Calculated properties

Crystal  Space group  System  Functional  Result
Co2AgCu3  P4/mmm  with the lattice vectors of Pt2AgCu3  PBEsol  density of states within about 0.2 eV of the Fermi level 1.086 states/eV per atom; spin polarisation near the Fermi level -71.61 %; largest spin moment on one atom 1.677 μB
Pt2Pd3Si4  P3m1  -  BEEF-vdW  density of states within about 0.2 eV of the Fermi level 0.385 states/eV per atom